Computed values

[r²SCAN] ScRhAu2 (P4/mmm), Nb at the Sc position (Nb_Sc), 1 in every 8 substituted: lattice constant a = 3.987 Å, lattice constant c = 4.173 Å, mean distance from the doped site to its 12 nearest neighbours = 2.836 Å, change in volume per atom = 0.257 %
[r²SCAN] Co2Pt3Ni4 (C2/m): lattice constant a = 11.02 Å, lattice constant b = 3.595 Å, lattice constant c = 5.897 Å, density = 14.01 g/cm³, mean distance to the nearest neighbour = 2.520 Å, β of the conventional cell = 107.9 °
[r²SCAN] HfW2O8 (P-3m1), Ta at the W position (Ta_W), 1 in every 6 substituted: lattice constant a = 5.870 Å, lattice constant c = 6.158 Å, mean distance from the doped site to its 4 nearest neighbours = 1.848 Å, change in volume per atom = 0.649 %
[r²SCAN] SnSiGe2 (P3m1): lattice constant a = 4.110 Å, lattice constant c = 27.23 Å
[r²SCAN] BaAu2AlSn (P4/nmm): lattice constant a = 4.786 Å, lattice constant c = 10.71 Å
[r²SCAN] tetragonal AgInSe2, Al at the In position (Al_In), 1 in every 8 substituted: lattice constant a = 6.132 Å, lattice constant c = 11.75 Å, mean distance from the doped site to its 4 nearest neighbours = 2.410 Å, change in volume per atom = -1.650 %
[HSE06] CrPO5 (Cc): lattice constant a = 7.180 Å, lattice constant b = 6.929 Å, lattice constant c = 7.342 Å
[r²SCAN] ZnAs2 (P2_1/c), Mn at the Zn position (Mn_Zn) (site 1 of 2), 1 in every 8 substituted: lattice constant a = 9.303 Å, lattice constant b = 7.733 Å, lattice constant c = 8.022 Å, mean distance from the doped site to its 4 nearest neighbours = 2.491 Å, change in volume per atom = 0.938 %
[r²SCAN] B1 YbAs, Ti at the Yb position (Ti_Yb), 1 in every 16 substituted (remark: doubtful): lattice constant a = 5.738 Å, mean distance from the doped site to its 6 nearest neighbours = 2.691 Å
[r²SCAN] MgHg4Te5 (R3m): lattice constant a = 4.640 Å, lattice constant c = 56.56 Å
[PBEsol] Sn2Ge3S2Se3 (Cm): lattice constant a = 13.37 Å, lattice constant b = 3.983 Å, lattice constant c = 9.809 Å
[r²SCAN] BeCu2SiTe4 (I-42m), Pd at the Cu position (Pd_Cu), 1 in every 8 substituted: lattice constant a = 5.796 Å, lattice constant c = 12.01 Å, mean distance from the doped site to its 4 nearest neighbours = 2.602 Å, change in volume per atom = 0.413 %